Computed values

1. B2 Cr1 Ga1 O6 (space group R-3, no. 148): DFT (r2SCAN) maximum site-projected spin moment 2.881 Bohr magnetons
2. (101)-oriented Ge1 Ta2 surface (space group I4/mcm, no. 140), d_slab = 8.0 Å: hybrid DFT (HSE06) work function φ 3.98 eV